DFT results

According to rev-vdW-DF2, the reaction Rh(acac)(cod)* + O* → Rh(cyclo[CH2CH2CHCHCH2CHCHCH])(acac)* + OH* on Rh(100) (acac: acetylacetonate, cod: 1,5-cyclooctadiene) has a carbon-hydrogen distance in the activated complex (bond being broken) of 1.31 angstrom, a forming H-O bond distance at the TS of 1.26 angstrom, an imaginary frequency of the transition state (magnitude, rigid slab) of 1151 cm-1, a transition-state net Bader charge of the adsorbate of -0.91 e and a zero-point vibrational energy correction to the forward reaction barrier of -0.09 eV.